DFT results

| formula | symmetry | method | result |
|---|---|---|---|
| K$_2$SrZn$_2$S$_4$ | C2/m | RS-DDH | computed smallest direct gap 3.960 eV |
| WIr$_8$ | I4/mmm | GGA-PBEsol | density of states within about 0.2 eV of the Fermi level 0.760 states/eV per atom; shear modulus (Hill average) 236.8 GPa; Young's modulus (Hill average) 588.3 GPa; elastic constant C11 717.9 GPa; elastic constant C12 155.4 GPa; elastic constant C13 263.0 GPa |